Calculated properties

## La2TcO5 (P21/m)
DFT-r2SCAN results
V/N: 16.6 Å³/atom

## Zn3VSiN5 (P1)
DFT-r2SCAN results
V/N: 11.0 Å³/atom

## Bi2HfO4Se (P4/mmm)
vdW-DF-cx results
V/N: 15.2 Å³/atom

## Ag2BiTeI3 (Pm)
r2SCAN+rVV10 results
V/N: 34.8 Å³/atom

## Pd2Sn (Pnma)
DFT-PBE results
V/N: 17.3 Å³/atom

## cubic perovskite rubidium magnesium fluoride (Pm-3m)
r2SCAN0 results
V/N: 13.1 Å³/atom

## Cs2AgBSe4 (C2)
r2SCAN+rVV10 results
V/N: 32.3 Å³/atom

## ScPt3B (P4mm)
DFT-r2SCAN results
V/N: 15.0 Å³/atom